Calculated properties

| compound | symmetry | system | method | remark | result |
|---|---|---|---|---|---|
| PdNiGe | Amm2 | (010) surface, 5.5 Å film | r2SCAN | - | density of states within about 0.2 eV of the Fermi energy 0.423 states/eV per atom |
| Al₂PAs | R3m, rhombohedral | - | revTPSS | - | orientationally averaged effective hole mass (harmonic average) 0.324 m_0 |
| 1T-hafnium diselenide | P-3m1, trigonal | two-dimensional (2D) nanosheet, 2 ML | PBE+D3(BJ) | - | average electron effective mass 0.32 m_0 |
| Hf₂S₃Se | P3m1, trigonal | neutral Se vacancy, 24-atom simulation cell | PBE+D3(BJ) | - | average outward displacement of the defect's nearest neighbors 0.273 Å; maximum host-atom displacement 0.847 Å |
| GaIn₃Se₂S₂ | P3m1, trigonal | I at the S position (site 1 of 2), with 12.5% iodine | LDA | doubtful: the moment doesn't fit the electron count, so bands are partly filled on this k-mesh | total magnetization of the cell 0.659 μ_B; highest spin magnetic moment among all atomic sites 0.050 μ_B |
| BiY₂Sb₃O₈Br₂ | I4mm, tetragonal | - | PBEsol | - | ΔEf -2.08 eV per atom |
| AlBAs2 | R3m | (11-20) surface, 3.7 Å film | PBE | - | electron affinity 4.00 eV |
| Sb2Se2Te | R3m | sheet, 3 layers | r²SCAN+D3(BJ) | doubtful | VBM depth below vacuum 4.29 eV |